Formula; Space group; Case; Method; Result
Pd5CdSe; P4/mmm, no. 123; point defect Al_{Cd}, 1 in 4; DFT (PBE); "unit cell dimension a 4.056 angstrom; c-axis length 7.082 angstrom; average distance from the dopant site to its 12 nearest neighbors 2.797 angstrom; change in cell volume per atom -1.173 %"
NiFe(11-20) slab; P-6m2, no. 187; 4.9 Å film; DFT (r2SCAN); "density of states within about 0.2 eV of the Fermi energy 0.639 states/eV per atom; maximum local spin moment 3.143 μ_B"
ordered Ga0.5Al0.5N(11-20) slab; P3m1, no. 156; 7.9 Å film; DFT (PBE); conduction band minimum below the vacuum level 3.49 eV
L11 PtCu; R-3m; (11-20) surface, 8.2 Å film; optB86b-vdW; work function Φ 5.15 eV